Formula, System, Method, Os–Cl interatomic distance [angstrom]
gaseous OsCl⁺, "quintet, cation of: osmium monochloride", ωB97X-D3(BJ), 2.128